DFT results

Crystal; Space group; Case; Method; Computed band gap [eV]
Mg5 Ni1 Pd4(110) slab; P4/mmm, #123; thickness t = 8.5 Å; HSE; 0.00
As1 Bi1 S3(001) slab; Pnma, #62; thickness t = 19.5 Å; HSE; 1.52
InGaTe2; P-3m1; sheet, 1 layer; HSE06+D3; 2.08
Ru2 Ta3 W1; -; (101)-oriented film, ~9 Å slab cut parallel to the {310} planes of the cubic parent structure; HSE; 0.00
Al1 Ir2 Ti1 Y1; I-4m2, #119; -; HSE; 0.00
In2TeSe; P-3m1; -; evGW0@r²SCAN; 1.11
Al2 Ga2 In1 N5(110) slab; I4mm, #107; thickness t = 4.3 Å; HSE; 1.68
Cu2 S3 Sn1(110) slab; Cmc21, #36; thickness t = 11.4 Å; HSE; 1.23